Calculated properties

formula & symmetry & case & method & ⟨ε$_⊥$⟩ [%] \\
\hline
trigonal WMo$_2$ & P-3m1, no. 164 & ε_[0001] = -1.5%, uniaxial & DFT (PBEsol) & 0.474 \\
tetragonal HfZr$_3$O$_8$ & I-42m, no. 121 & ε_[110] = +1.5%, uniaxial & DFT (PBEsol) & -0.495 \\